Computed values

| Crystal | System | Method | Remark | Stable charge with the Fermi level at the VBM of amorphous ZrO2 [e] | Stable charge with the Fermi level at the CBM of amorphous ZrO2 [e] |
|---|---|---|---|---|---|
| O_i point defect near the interface of a-ZrO₂ on a-Al₂O₃ | distance to interface 1 = 2.7 Å, in a-ZrO₂, local coordination 1 Al + 1 O at q = +2, 3 Al at q = -2 | TASK | one site in one model; shallow levels aren't counted; includes a wider rearrangement of the stack; the defect moves or rebonds away from this site; its depth differs with its charge | 1 | -2 |